DFT results

## ordered Cd0.8Zn0.2Se0.4S0.4Te0.2 [C2, monoclinic]
r2SCAN results
effective mass of electrons: 0.11 m0

## CoNdSi3 [I4mm, tetragonal]
PBEsol results
mean atomic volume: 16 Å³/atom

## MoP2 (molybdenum diphosphide) [Cmc2_1, orthorhombic]
HSE06 results
N(E) within ~0.4 eV of EF: 0.116 states/eV per atom

## GaLiK2As2(110) surface [Cmce, orthorhombic], thickness t = 9.6 Å
GAM results
theoretical Eg^dir: 0.883 eV

## ScGeTaO6(100) surface [P4_2nm, tetragonal], thickness t = 7.0 Å
r2SCAN results
IP: 7.9 eV

## Cu5Ni2Pt [Pbam, orthorhombic], Ag-on-Ni substitution (Ag_Ni), sublattice concentration 1/8
SevenNet-0 (machine-learned potential) results
ΔE_sub: 0.3 eV

## Zn3Hg3Se2Te4 [Pmm2, orthorhombic], neutral antisite Zn on the Hg sublattice (Zn_Hg) (site 2 of 3), 24-atom supercell, referenced to the pure elements
PET-OMAD-S (machine-learned potential) results
formation energy E_f: -0.7 eV

## InCu3Se4(100) surface [I-42m, tetragonal], thickness t = 14.0 Å
r2SCAN+D4 results
vacuum work function: 5.2 eV

## SrPdNiSb2 [P4/nmm], (100) surface, 4.5 Å film
PBEsol results
vacuum work function: 3.8 eV

## PtSSe [P3m1], neutral S-on-Se antisite (site 2 of 4), 36-atom cell
rev-vdW-DF2 results
N(E) within ~0.4 eV of EF: 0.235 states/eV per atom

## RuO2 [C2/m], F substituting for O (site 1 of 3), 1 in 24
r2SCAN results
unit-cell edge length a: 14.00 angstrom
b: 3.102 angstrom
c: 4.647 angstrom
mean distance between the dopant and its 3 nearest neighbours: 2.089 angstrom
lattice volume change on a per-atom basis: 0.848 %

## InTe, neutral In vacancy in a sheet, 36-atom cell, In-rich
HSE06 results
remark: doubtful: it includes the strain energy of another functional's geometry
formation energy E_f: 2.2 eV